DFT results

Within r2SCAN+rVV10, the etch step *InCl2 + HCl(g) → *InCl2-Cl + H (on 1 O) (HCl splitting its H-Cl bond; once the site has reacted with 2 HCl) on bare bixbyite In2O3(111) (1.78 nm² cell) (remark: the reference surface relaxed to a lower form; charges from the smooth valence density) is found to have a Bader charge of the reacting In atom at the transition state of 1.92 e, a Bader charge of the reacting O atom at the transition state of -1.23 e, a Bader charge of the reacting Cl atom at the transition state of -0.42 e and a Bader charge of the reacting H atom at the transition state of 0.39 e.

Within r2SCAN+rVV10, the reaction O-In(acac)2* + H2O → O-In(OH)(acac)* + Hacac (co-reactant's ligand exchange; following O-H* + In(acac)3 → O-In(acac)2* + Hacac; the grafted In is bonded to one O and one OH of the surface) on α-cristobalite SiO2(101) with 4.9 single silanols per nm² (1.63 nm² cell) (remark: charges from the smooth valence density) is found to have a Bader charge of the reacting In atom at the transition state of 2.04 e.

Within r2SCAN+rVV10, the reaction C2H5* + H* → C2H6(g) (recombinative desorption) at two top atoms that face each other across a trough (In-C2H5 and Sb-H) on otherwise clean InSb(110) surface (cell cross-section 1.80 nm² parallel to the surface) is found to have a Bader charge of the reacting In atom at the transition state of 0.63 e, a Bader charge of the reacting Sb atom at the transition state of -0.34 e, a Bader charge of the reacting H atom at the transition state of -0.01 e and a Bader charge of the reacting C atom at the transition state of -0.35 e.